| compound | symmetry | system | method | result |
|---|---|---|---|---|
| KMgAs | P4/nmm | temperature: 300 | r²SCAN | lattice thermal conductivity κ_L in the c direction at room temperature from the phonon BTE with the r2SCAN functional 1.92 W m-1 K-1 |
| Zn3BeTe4 | P-43m | temperature: 300 | r²SCAN | lattice thermal conductivity κ_L in the c direction at room temperature from the phonon BTE with the r2SCAN functional 15.64 W m-1 K-1; r2SCAN gain in phonon thermal conductivity at room temperature with all elements monoisotopic 5.6 % |